HISS run on ordered Sr0.5Ca0.5Ni2Sn in P-6m2, #187, indium at the tin position (InSn), 1/8 substitution finished: electronic density of states near the Fermi level (within about 0.4 eV) = 0.451 states/eV per atom
OFR2 run on Y6Ta12ON23 in Cm, #8 finished: electronic density of states near the Fermi level (within about 0.4 eV) = 0.182 states/eV per atom
SOGGA run on LiO8 in P-1, #2 finished: electronic density of states near the Fermi level (within about 0.4 eV) = 0.303 states/eV per atom
r²SCAN+SOC run on LaCu4Ga6 in P-6m2 finished: electronic density of states near the Fermi level (within about 0.4 eV) = 0.305 states/eV per atom
r2SCAN run on Pd5Au in C2/m, #12, neutral palladium vacancy (VPd) (site 3 of 3), supercell size: 36 atoms finished: electronic density of states near the Fermi level (within about 0.4 eV) = 1.487 states/eV per atom
r2SCAN run on ZrCoSi3 in Cmmm, #65, neutral cobalt vacancy (VCo), supercell size: 50 atoms finished: electronic density of states near the Fermi level (within about 0.4 eV) = 0.290 states/eV per atom
r2SCAN run on BaZn2Al in R-3m, #166, neutral aluminum on the zinc site (AlZn), supercell size: 32 atoms finished: electronic density of states near the Fermi level (within about 0.4 eV) = 0.584 states/eV per atom
r2SCAN run on NbS in P-3m1, #164 finished: electronic density of states near the Fermi level (within about 0.4 eV) = 0.605 states/eV per atom
r²SCAN+D3(BJ) run on La2ZrScBiSb in Imm2 finished: electronic density of states near the Fermi level (within about 0.4 eV) = 1.262 states/eV per atom
PBEsol run on CsKIn2Pb2 in P4mm, neutral Cs-on-K antisite, 24-atom cell (remark: doubtful) finished: electronic density of states near the Fermi level (within about 0.4 eV) = 0.207 states/eV per atom
WC run on Y2In5Sn in Pbam, #55, neutral indium on the tin site (InSn), supercell size: 32 atoms finished: electronic density of states near the Fermi level (within about 0.4 eV) = 0.419 states/eV per atom
r2SCAN run on Sr2AgCu3Sb4 in P-4m2, #115, neutral strontium vacancy (VSr), supercell size: 40 atoms finished: electronic density of states near the Fermi level (within about 0.4 eV) = 0.337 states/eV per atom